Li3PS4 (lithium thiophosphate) (space group I-42m, #121), uniaxial strain ∥ [110]: +2%; r2SCAN; lowest zone-center optical phonon frequency (negative if imaginary) 103.7 1/cm